non-crystalline Ga-Zn oxide of metal composition Ga:Zn = 2:1, H atom (neighbours Ga at 1.60 Å (which has 4 O), Zn at 1.79 Å (3 O); nearest O at 2.38 and 2.43 Å) at an O vacancy holding two H (charge 0; as two H on metals; the missing O was bonded to 2 Ga and 2 Zn; nearest metals Zn at 1.7 Å, Ga at 2.0 Å, Ga at 2.2 Å, Zn at 2.4 Å and Zn at 3.5 Å) by HSE06 on r²SCAN geometries (remark: such values missed their lab check, which had only other elements; a learned potential made the glass) -> ²H quadrupolar coupling constant (C_Q) 0.093 MHz, electric-field-gradient (EFG) asymmetry η 0.04
single H atom adsorbed on Ir(111) with 2.5 preadsorbed hexafluoroacetylacetonate ligands per nm², 1.61 nm² cell, hfac: hexafluoroacetylacetonate by rev-vdW-DF2 (remark: this method missed its lab check on clean surfaces; the clean surface's cell may differ in width) -> adsorption energy relative to that on the clean surface (positive = destabilized) 0.04 eV
second transition state for Si–O bond cleavage by aqueous F⁻ in the SiO<sub>2</sub> cluster model Si(OH)<sub>2</sub>F-OSiH<sub>3</sub>, 1 further explicit water, etchant at 1 mol/L, associative path; at this point: Si-O breaks and H transfer by B3LYP-D4/C-PCM -> interatomic distance r(Si-O) for the bond to the departing group 2.510 angstrom, absolute value of the imaginary frequency 154 cm-1
reaction Ru(hfac)2(CO)2* → Ru(CF3C(O)CC(CF3)O)(hfac)(CO)2* + H* on Ru(0001) precovered with 13.2 Al per nm², 1.59 nm² cell, hfac: hexafluoroacetylacetonate by optB88-vdW//rev-vdW-DF2 (remark: the same calculation in rev-vdW-DF2 missed its lab check on clean surfaces' barriers; the barrier may be too high, as the path starts above the reactants' lowest state; the surface itself rearranges; the layer rearranges into a higher form than its reference, and a lower one may exist; the search may have missed a lower arrangement of the layer; the clean surface was searched harder than the layer) -> E<sub>TS</sub>(covered) − E<sub>TS</sub>(clean), both relative to the gas phase 0.87 eV